| Crystal | Symmetry | Functional | Transverse speed of sound in a polycrystal [km/s] | Elastic Debye temperature [K] |
|---|---|---|---|---|
| InGa2AlO6 | Cm | MACE-MPA-0 (machine-learned potential) | 3.447 | 506.7 |
| YGaAl2O6 | R3, rhombohedral | MACE-MPA-0+D3(BJ) (machine-learned potential) | 4.126 | 634.3 |
| RuPd | P4/mmm, tetragonal | PBE | 3.060 | 417.9 |
| Zn4CdSSe2Te2 | Cm, monoclinic | Stillinger-Weber (force field) | 2.454 | 278.0 |